With PET-OMAD-S+D3(BJ) (machine-learned potential), we obtain for Hg-site Zn in orthorhombic HHgOF in P2_12_12_1 (1 in 8) a substitution energy of -2.13 eV.

Calculations on tetragonal MnFe6Pt3Ni4 in P4mm with LDA yield a density of states within about 0.4 eV of the Fermi level of 1.051 states/eV per atom, a spin polarisation near the Fermi level of -37.54 % and a largest spin moment on one atom of 3.202 μB.

Calculations on a (110) slab of tetragonal Au5AgZn4 in P4/mmm (8.6 Å film) with PBEsol yield a work function of 4.84 eV.

With HSE06, we obtain for YFe2BSi in I4mm a density of states within about 0.2 eV of the Fermi level of 0.410 states/eV per atom, a spin polarisation near the Fermi level of -20.43 % and a largest spin moment on one atom of 3.002 μB.

Calculations on a neutral W-on-vanadium antisite defect in orthorhombic V2WSi6 in C222 (36-atom cell) with PBEsol yield a density of states within about 0.4 eV of the Fermi level of 0.386 states/eV per atom.

With vdW-DF2, we obtain for rhombohedral Pd5Ni in R32 a density of states within about 0.2 eV of the Fermi level of 1.768 states/eV per atom, a spin polarisation near the Fermi level of -61.57 % and a largest spin moment on one atom of 0.953 μB.

Calculations on a neutral N self-interstitial in cubic ScZr6N8 in Fm-3m (30-atom cell) with r2SCAN+D3(BJ)-ATM yield a density of states within about 0.4 eV of the Fermi level of 0.179 states/eV per atom.

Calculations on a neutral Ga interstitial in WGa4 in Im-3m (25-atom cell, W-rich) with TM (remark: doubtful: it includes the strain energy of another functional's geometry) yield a formation energy of 0.21 eV.

With r2SCAN+rVV10, we obtain for a neutral Mg-site vacancy (site 1 of 2) in orthorhombic ordered Mg0.5Zn0.5O in Pmc2_1 (32-atom cell, from the pure elements) a formation energy of 8.92 eV.

With PET-MAD-S 1.6 (machine-learned potential), we obtain for trigonal Pt4CuAg3Bi8 in P-3m1 an elastic Debye temperature of 156.3 K.

Calculations on a film with its surfaces parallel to the (10-10) planes of Y4PdZn2Al (about 7 Å thick ({211} on the underlying cubic axes), with In for the outermost Al) with HSE06 yield a calculated band gap of 0.00 eV.

Calculations on monoclinic Ag2B2SSe3 in C2 with PBEsol yield a bulk modulus of 86 GPa.

With PBEsol, we obtain for IrRh2NiAl4 in R-3m a density of states within about 0.4 eV of the Fermi level of 0.478 states/eV per atom.

Calculations on ScPdSi in P-6m2 with PET-MAD-S 1.6 (machine-learned potential) yield a bulk modulus of 116 GPa.

With LAK, we obtain for tetragonal aluminium in I4/mmm a density of states within about 0.4 eV of the Fermi level of 0.330 states/eV per atom.

With r2SCAN+SOC, we obtain for the (100) surface of AgCu in P4/nmm (7.1 Å film) a work function of 4.13 eV.